Computed values

wurtzite-structure GaN with 4.17% of its cation sites occupied by B, film orientation (0001), biaxial strain -2%, one Ga46B2N48 SQS, switching path: uniform, via layered hexagonal / GGA-PBEsol / ½ΔP on switching, c-axis component 144.5 μC/cm2
gaseous SiF2(OH)2, name: difluorodihydroxysilane / binary-encounter-Bethe (BEB) theory on Hartree-Fock orbitals with an ωB97M-V threshold (remark: not checked against measurements) / maximum total EI cross section 7.19 Å² / peak position of the electron-impact ionization cross section 109 eV
Ti at the Σ13 (31-40)[0001] symmetric tilt grain boundary in hcp Ru, one solute atom per 0.83 nm² / r²SCAN (remark: only its sign was checked against measurements; the host has moments that may be an artifact) / solute-induced change in the work of separation per solute atom in the Rice-Wang model, lowest-energy site on either fracture surface (negative = embrittling) 0.00 eV / W_sep(segregated) − W_sep(clean), solute at the lowest-energy site on either fracture surface 0.00 J m⁻²
GaAs (F-43m), ordered B-for-Ga substitution (1 per 8 Ga sites), cell formula Ga7BAs8, SG F-43m, charge 0 / GGA-PBEsol / average lattice parameter a referred to the host unit cell 5.555 Å